DFT results

BaNa2Se2 (space group #164) was studied in r2SCAN+rVV10, where its net spin moment equals 0.00 Bohr magnetons per atom.